Calculated properties

sodium osmium fluoride Na₂OsF₇ in P2₁/c; DFT-r2SCAN; computed VBM–CBM gap: 0.51 eV
Zr₁₁P₄S₂₄ in C2/m; DFT-HSE06; computed VBM–CBM gap: 0.20 eV
MgSnSb2 in I-42d; r2SCAN+rVV10; computed VBM–CBM gap: 0.79 eV
TiMnOsAl in F-43m; r2SCAN+rVV10; computed VBM–CBM gap: 0.00 eV
MgGe₂Bi₂ in C2/m; r2SCAN+rVV10; computed VBM–CBM gap: 0.00 eV
La2FeRhTe6 in P21/c; r2SCAN+rVV10; computed VBM–CBM gap: 0.00 eV
Mn₃TeS₂ in Ibam; DFT-r2SCAN; computed VBM–CBM gap: 1.54 eV
lithium barium oxide Li₂Ba₂O₃ in I4/mmm; DFT-HSE06; computed VBM–CBM gap: 3.40 eV
KCrF3 in I4/mcm; r2SCAN+U; computed VBM–CBM gap: 1.93 eV
Gd2S3-type Y₂O₃; r2SCANh; computed VBM–CBM gap: 4.13 eV [lab value: Y2O3 (cubic, Ia-3): band gap 5.6 eV]
potassium lutetium fluoride K₃LuF₆ in P2₁/c; r2SCAN0; computed VBM–CBM gap: 9.64 eV
LiBC₇ in Pnma; DFT-HSE06; computed VBM–CBM gap: 0.59 eV